First-principles data

bare bixbyite In2O3(111), surface In atom (bonded to 5 O, and to Cl of the adsorbate; 0.8 Å below the adsorbate-free surface's top heavy atom) beside reacted HfCl4 (split into Cl3Hf (on In and O) and Cl (on In)), coverage 0.56 per nm² by r²SCAN+rVV10 (remark: other products may be lower) => minimum In–O bond length 2.12 angstrom, max. In-O bond distance 2.23 angstrom, distance from surface In to the bonded Cl atom of the adsorbate 2.82 angstrom